Compound	Case	Theory	Remark	Transition-state energy referenced to the vapor-phase reactant [eV]
acac loss from adsorbed Ru(acac)2(CO)₂, giving Ru(acac)(CO)₂* and acac*, over Ru(0001) at a precoverage of 3.8 NH per nm²	1.59 nm² cell, acac: acetylacetonate	r²SCAN+rVV10//rev-vdW-DF2	the same calculation in rev-vdW-DF2 missed its lab check on clean surfaces' barriers; any barrier to entering the layer is left out; DFT didn't follow the whole path	-2.12